Computed values

With HSE06@PBE, we obtain for a (10-10)-oriented surface of 4H-silicon carbide in P6_3mc, hexagonal (8.0 Å film, hydrogen-capped) a calculated band gap Eg of 3.8 eV. In experiments on bulk SiC (4H, P63mc), the band gap is 3.3 eV.
With r²SCAN, we obtain for K6Au2Si3Ge5 in Pm an E_form of -0.3 eV per atom.
Calculations on the (11-20) surface of Sr2NF in R-3m (7.6 Å film) with PET-MAD-S 1.6 (machine-learned potential) yield a surface energy σ of 1.0 J/m².
With PET-MAD-S 1.6 (machine-learned potential), we obtain for a (11-20)-oriented surface of WC-type tantalum carbide in P-6m2, hexagonal (7.6 Å film) a surface energy σ of 2.8 J/m². In the lab, TaC (phase not stated) shows a mean surface energy of 1.29 J/m² (1373 K).
Calculations on a slab cut parallel to the (11-20) plane of potassium yttrium tetrafluoride (about 8 Å thick (on the ordered crystal's own axes)) with GGA-PBE yield a valence band maximum below the vacuum level of 7.6 eV.
With PET-OMAD-S (machine-learned potential), we obtain for Cs5ClBr4 in I4/m a compression modulus of 13 GPa.
With GGA-PBEsol, we obtain for a (100)-oriented surface of zirconium titanate in Pmma, orthorhombic (5.8 Å film) a valence band maximum below the vacuum level of 6.5 eV.
Calculations on C15 ScNi2 with GGA-PBE yield a lattice constant a of 6.913 Å. Experimentally, ScNi2 (Fd-3m) has a = 6.926 Å (C15 Cu2Mg type).
Calculations on Na3Au in Fm-3m with GGA-PBE yield a calculated band gap Eg of 0.0 eV.
With GGA-PBE, we obtain for Pb_W in Ta2WMoN4 in P-6m2, hexagonal (1 in 4) a substitution energy of 6.4 eV.
With r²SCAN, we obtain for the (11-20) surface of In3PAs2 in P3m1 (4.2 Å film) a valence band maximum below the vacuum level of 5.4 eV.
Calculations on a (010)-oriented surface of LiBi2 in Cmcm, orthorhombic (7.6 Å film) with GGA-PBEsol yield a mean nearest-neighbour (NN) spacing of 3.007 Å, a slab thickness between the outermost nuclei of 5.866 Å and a shortest interatomic contact of 2.966 Å.